compound, system, functional, remark, "energy of the transition state less that on the clean surface, both relative to the gas [eV]"
reaction Ru(dmpd)2* → Ru(CH3C(CH)CHC(CH2)CH3)(dmpd)* + H* on Ru(10-15) precovered with 11.8 H per nm², "1.69 nm² cell, dmpd: 2,4-dimethylpentadienyl", optB88-vdW//rev-vdW-DF2, the same calculation in rev-vdW-DF2 missed its lab check on clean surfaces' barriers; it binds differently on the clean surface, 2.35
CH3CH2OH* → CH3CHOH* + H* on Rh(111) precovered with 3.0 CH2CHCH2/nm², in-plane cell area 1.01 nm², rev-vdW-DF2, this method missed its lab check on clean surfaces' barriers; it binds differently on the clean surface, 0.19